DFT results

## Ta6CrOsRu4 (Immm)
HSE06 hybrid DFT results
computed Eg: 0.0 eV

## Pt2Mo-type VNi2 (Immm), biaxial ε∥ = +2.4%, (001) plane
r2SCAN meta-GGA results
computed Eg: 0.0 eV

## GeHfO3 (Pm-3m), at a pressure of 9 GPa
HSE06 hybrid DFT results
computed Eg: 2.7 eV

## Mg2La2Sb2P (I4/mmm)
HSE06 hybrid DFT results
computed Eg: 0.0 eV

## YCu2Sb (P63/mmc)
HSE06 hybrid DFT results
computed Eg: 0.0 eV

## ThSi2-type YSi2, biaxial ε∥ = +3.6%, (001) plane
GGA-PBEsol results
computed Eg: 0.0 eV
experiment: unstrained YSi2 (phase not stated): band gap = 0 eV (metallic, no gap)

## La4IrRh3Au2 (Cm), uniaxial [100] strain of +0.75%
HSE06 hybrid DFT results
computed Eg: 0.0 eV

## ordered Ge0.5Si0.5O2 (F-43m)
HSE06 hybrid DFT results
computed Eg: 6.3 eV